DFT results

[SOGGA] lead zirconate (#74), neutral antisite Pb on the Zr sublattice, 30-atom cell, from the pure elements (remark: doubtful: it includes the strain energy of another functional's geometry): formation enthalpy = 7.71 eV